Calculated properties

Crystal & Symmetry & Functional & Remark & Formation energy per atom [eV atom⁻¹] \\
\hline
ordered Ga0.75Al0.25P0.75Sb0.25 & #156 & SCAN & - & -0.33 \\
half-Heusler ScNiSb & #216 & DFT (PBEsol) & - & -0.96 \\
Al3YC3 & #194 & optB88-vdW & doubtful: it includes the strain energy of another functional's geometry & -0.48 \\
In3PAsSb & Pm & PW91 & - & -0.17 \\
ordered ZnS0.8Se0.2 & #160 & DFT (PBE) & - & -0.79 \\
NiCrAs & #189 & SevenNet-0 (machine-learned potential) & - & -0.27 \\
SrHfS3 (strontium hafnium sulfide) & #156 & PET-MAD-S 1.6 (machine-learned potential) & - & -1.84 \\
Pt2SnTaSe8 & #10 & vdW-DF-C09 & - & -0.39 \\
YCo4B & P6/mmm & DFT (PBEsol) & - & -0.33 \\
GeBiSb3Se7 & #156 & DFT (LDA) & - & -0.28 \\
CoNi2Si6 & Cmmm & revPBE & doubtful: it includes the strain energy of another functional's geometry & -0.32 \\
AlLa3B & #221 & PET-OMat-S (machine-learned potential) & - & -0.02 \\
Zr2PbSrO6 & #121 & DFT (PBEsol) & - & -2.99 \\
BiNaCs2F6 & #123 & PBE+D4 & - & -2.61 \\
W3O5S4 & #38 & rev-vdW-DF2 & - & -1.25 \\
Sc2GeSnO7 & #8 & DFT (r2SCAN) & - & -2.72 \\